Computed values

Zr<sub>3</sub>ZnGa<sub>3</sub> (C2/m, #12) by r²SCAN => compression modulus 122 GPa
wurtzite-derived Mg<sub>2</sub>PN<sub>3</sub> by a calculation of effective masses (r2SCAN on HSE06's structure, without spin-orbit coupling) => splitting between the spin-up and spin-down conduction band minima 0.00 eV, CB to CB+1 separation ΔE at the CBM k-point 0.85 eV, smallest energy separation to the next band among states near the valence band maximum 0.00 eV, m<sub>h</sub>* along the lightest direction 0.84 m₀, highest hole effective mass in any crystal direction 1.94 m₀, depth of the highest opposite-spin valence state below the valence band maximum 0.00 eV
Cu<sub>3</sub>Mn(IO<sub>3</sub>)<sub>6</sub> (P-1, #2) by r²SCAN => shear modulus μ 21 GPa, Young's modulus (Y) 51 GPa
InTi<sub>3</sub>N<sub>2</sub> (P6<sub>3</sub>/mmc, #194), face: (0 0 1) by r²SCAN => area fraction of {001} facets in the Wulff shape 15 %
monoclinic indium tantalate by QSGW with the vertex => quasiparticle band gap from QSGW including vertex corrections 6.53 eV, vertex-corrected QSGW direct band gap 6.72 eV
BaPdIn<sub>2</sub>Ge (112) surface (I4mm, #107) by r²SCAN (remark: on the Pd side of (112), O next to Ba and In, H to Pd) => r2SCAN final-state (FS) energy of H<sub>2</sub>O split into neighbouring adsorbates -0.85 eV
Ag<sub>2</sub>HgGeTe<sub>4</sub> (I-4, #82) by r²SCAN => magnetization M 0.00 μ_B/atom
Ba<sub>8</sub>Sr<sub>7</sub>NdBi<sub>8</sub>In<sub>8</sub>O<sub>48</sub> (P1, #1) by GGA-PBEsol => compression modulus 126 GPa
Mg<sub>2</sub>GeSiN<sub>4</sub> (Pmn2<sub>1</sub>, #31) by r2SCAN+rVV10 => shear modulus μ 92 GPa, Young's modulus (Y) 234 GPa
ordered Mg<sub>0.5</sub>Cd<sub>0.5</sub>Te (P-4m2, #115), Ag<sub>Mg</sub> by r2SCAN+rVV10, against HSE06's band edges => E<sub>A</sub> − E<sub>V</sub> 0.71 eV, ionisation energy of the defect's deepest level with respect to the closer band edge 0.71 eV
AgZnInTe3 (I-42d), neutral Te vacancy, Te-rich by r2SCAN+rVV10 => defect formation energy 1.91 eV
HfTeSe (P3m1, #156) by rev-vdW-DF2 => mean atomic volume 27.5 Å³ per atom
NaNi<sub>2</sub>In<sub>9</sub> (P6/mmm, #191) by r2SCAN+rVV10 => shear modulus μ 25 GPa, Young's modulus (Y) 66 GPa
SrNdNi<sub>2</sub>Ge<sub>4</sub> (Amm2, #38) by r²SCAN => shear modulus μ 52 GPa, Young's modulus (Y) 130 GPa
Mg<sub>4</sub>Hg<sub>11</sub>CoS<sub>16</sub> (111) surface (I-42m, #121) by r2SCAN+rVV10 (remark: may be polar) => surface energy per unit area 0.67 J m⁻²
Hf<sub>6</sub>N (P-31m, #162) by GGA-PBEsol => shear modulus μ 70 GPa, Young's modulus (Y) 178 GPa